Computed values

When gaseous SiBr(NMe2)3 (name: bromotris(dimethylamino)silane) is calculated with B2GP-PLYP-D3(BJ)//ωB97X-D3(BJ) (remark: not checked against measurements; the ion is at best metastable), the vertical detachment energy of the anion is 1.71 eV.
When oxyvanite (V3O5) is calculated with rev-vdW-DF2 (remark: open d shells are described poorly without a U), the highest phonon wavenumber, LO-TO splitting not included is 590 cm-1, the ZPE is 0.066 eV/atom and the lattice vibrational entropy at T = 298 K per mol of formula units is 137.5 J/(mol K).